Simulation summary

When AuHgBa2As2 (P-6m2, #187) is calculated with r2SCAN, the density is 7.838 g/cm³, the mean distance to the nearest neighbour is 2.969 Å, the lattice constant a is 4.698 Å and the mean distance from the Hg site to its 3 nearest neighbours is 2.712 Å. We ran r2SCAN on InScYb2O (P4/mmm, #123) and found that its density is 8.581 g/cm³, its mean distance to the nearest neighbour is 2.504 Å, its lattice constant a is 4.726 Å, its lattice constant c is 4.522 Å and its mean distance from the Yb site to its 2 nearest neighbours is 2.363 Å. We ran HSE06 on AlGaCu2Se3S (P1, #1) and found that its density is 4.827 g/cm³, its mean distance to the nearest neighbour is 2.338 Å, its lattice constant a is 5.561 Å, its lattice constant b is 5.579 Å, its lattice constant c is 6.716 Å and its mean distance from Se to its 4 nearest neighbours is 2.429 Å. We ran r2SCAN on GaN4 (P-1, #2) and found that its density is 3.324 g/cm³, its mean distance to the nearest neighbour is 1.355 Å and its mean distance from Ga to its 6 nearest neighbours is 2.119 Å. We ran r2SCAN+D3(BJ) on Nb2SeS3 (P-3m1, #164) and found that its density is 4.988 g/cm³, its mean distance to the nearest neighbour is 2.493 Å, its lattice constant a is 6.793 Å, its lattice constant c is 6.013 Å, its mean distance from Se to its 3 nearest neighbours is 2.596 Å and its mean distance from S to its 3 nearest neighbours is 2.474 Å. In experiments on ScKO2 (α-NaFeO2 type, R-3m), the density is 3.46 g/cm³ (powder). When ScKO2 (P63/mmc, #194) is calculated with r2SCAN, the density is 3.536 g/cm³, the mean distance to the nearest neighbour is 2.287 Å, the lattice constant a is 3.211 Å, the lattice constant c is 12.21 Å and the mean distance from the Sc site to its 6 nearest neighbours is 2.149 Å. When Al2In3AsN2P2 (Cm, #8) is calculated with r2SCAN, the density is 4.864 g/cm³, the mean distance to the nearest neighbour is 2.162 Å, the lattice constant a is 19.80 Å, the lattice constant b is 3.749 Å, the lattice constant c is 5.350 Å and the β of the conventional cell is 104.4 °. When Sb2S3 (Pnma) is measured, the density is 4.6 g/cm³ (293 K). We ran HSE06 on Sb2S3 (P21/m, #11) and found that its density is 4.268 g/cm³, its mean distance to the nearest neighbour is 2.516 Å, its lattice constant a is 6.325 Å, its lattice constant b is 3.851 Å, its lattice constant c is 10.98 Å and its β of the conventional cell is 98.83 °.